DFT results

Calculations on cubic In2O3 (space group Ia-3) in which La replaces 3.12% of the In atoms (9.5×10²⁰ cm⁻³) (periodically repeated neutral dopants, site with 6 O neighbors and point symmetry 2, r2SCAN lattice constants of the pristine host, no SOC) with HSE06 on r²SCAN geometries (remark: not checked against measurements; another form is close in energy, and other methods may prefer it) yield an rms electron–defect scattering matrix element of the dopant multiplied by supercell volume Ω, for q = 0.62 Å⁻¹ at 1.21 eV from the conduction band edge of 54 eV Å³. With HSE06 (relaxed in HSE06), we obtain for F on O's site in amorphous In-Ga oxide (In:Ga = 1:2) (at an O site originally bonded to Ga at 1.94 Å, Ga at 1.97 Å, In at 2.19 Å, Fermi level at the conduction band minimum, against ½F2 and ½O2) (remark: a learned potential made the glass; not checked against measurements; one site in one model) a formation energy at charge +1 of -1.22 eV. Calculations on an O atom (neighbours Ga at 1.84 Å (which has 3 O), In at 2.06 Å (5 O), In at 2.11 Å (6 O); 2.64 Å from the defect) at an O vacancy (charge +1; the missing O was bonded to 1 In, 2 Ga and 1 Zn; nearest metals Ga at 1.8 Å, Zn at 2.1 Å, In at 2.3 Å, Ga at 2.3 Å and Ga at 3.4 Å) in non-crystalline InGaZnO4 with HSE06 on r²SCAN geometries (remark: a learned potential made the glass; it may ionize in a larger cell; this form is never the stable one in HSE06) yield an atomic s spin population ρ_s in the PAW sphere of 0.006 electrons and a p component of the local spin magnetization in the PAW sphere of 0.043 electrons. Calculations on a Zn atom (neighbours O at 1.95, 1.97 and 2.03 Å; H at 1.64 Å; nearest metal Zn at 2.82 Å; 1.64 Å from the defect) at an O vacancy holding one H (charge -1; as H on metal; the missing O was bonded to 2 In and 2 Zn; nearest metals Zn at 1.8 Å, In at 2.0 Å, In at 2.3 Å, Zn at 2.4 Å and Zn at 3.3 Å) in indium zinc oxide (amorphous, 1 In per 3 Zn) with LAK ΔSCF on r²SCAN geometries (remark: not checked against measurements; a learned potential made the glass; it may ionize in a larger cell; metals trap two of the electrons, and in HSE06 such forms are almost never as stable as charge +1; without the cell's charged background, about 0.2 eV higher per unit of positive charge) yield a XPS chemical shift ΔE_b of the Zn 2p level relative to its mean in the defect-free film of 0.34 eV.